{"compound": "RuFeIr4", "space_group": "Pmmm", "system": "neutral V(Ir) (next to 1 Fe, 7 Ir and 4 Ru), 36-atom host supercell", "method": "r²SCAN", "remark": "doubtful", "net spin magnetic moment per cell [μB]": 17.05}
{"compound": "Sc4NiIn3", "space_group": "P4/mmm", "system": "neutral V(Sc) (13-fold site), 32-atom host supercell", "method": "PBEsol", "remark": "doubtful", "net spin magnetic moment per cell [μB]": 2.691}
{"compound": "InGa2AlAs4", "space_group": "I-42m", "system": "neutral V(As), 32-atom host supercell", "method": "r²SCAN", "remark": "doubtful", "net spin magnetic moment per cell [μB]": 0.333, "highest spin moment of any atom [μB]": 0.041}
{"compound": "VPd3", "space_group": "Pm-3m", "system": "Mo substituting for V, 25% Mo", "method": "WC", "net spin magnetic moment per cell [μB]": 5.584, "highest spin moment of any atom [μB]": 1.556}
{"compound": "MgZn7O8", "space_group": "Cm", "system": "neutral Zn vacancy (site 6 of 7), 32-atom cell", "method": "r²SCAN", "net spin magnetic moment per cell [μB]": 1.997, "highest spin moment of any atom [μB]": 0.409}
{"compound": "HfGeO4", "space_group": "I41/a", "system": "La substituting for Hf, 1 in 4", "method": "r2SCAN+D3(BJ)-ATM", "net spin magnetic moment per cell [μB]": 1, "highest spin moment of any atom [μB]": 0.229}
{"compound": "Pb7S5SeTe", "space_group": "Imm2", "system": "neutral Te(Pb) (site 7 of 7), 28-atom host supercell", "method": "SCAN", "net spin magnetic moment per cell [μB]": 0.000, "highest spin moment of any atom [μB]": 0.000}
{"compound": "cubic CaSiO3 perovskite", "space_group": "Pm-3m", "system": "Ir substituting for Ca, 1 in 7", "method": "PBEsol", "net spin magnetic moment per cell [μB]": 3, "highest spin moment of any atom [μB]": 2.334}
{"compound": "Ba2MgMoO6", "space_group": "Fm-3m", "system": "Sb(Mg), on 1 of 4 sublattice sites", "method": "r²SCAN", "net spin magnetic moment per cell [μB]": 2.999, "highest spin moment of any atom [μB]": 0.845}
{"compound": "Cs2NbSBr5", "space_group": "I4mm", "system": "neutral Br(S), 36-atom host supercell", "method": "PBEsol", "net spin magnetic moment per cell [μB]": 0.997, "highest spin moment of any atom [μB]": 0.555}
{"compound": "LiLuC2O6", "space_group": "R-3", "system": "Zn(Li), on 1 of 4 sublattice sites", "method": "r2SCAN+D4", "remark": "doubtful", "net spin magnetic moment per cell [μB]": 0.407, "highest spin moment of any atom [μB]": 0.019}
{"compound": "Sr3Al2MoO9", "space_group": "P-3m1", "system": "N substituting for O (next to 1 Al and 1 Mo), 11.1% N", "method": "r²SCAN", "net spin magnetic moment per cell [μB]": 0.961, "highest spin moment of any atom [μB]": 0.161}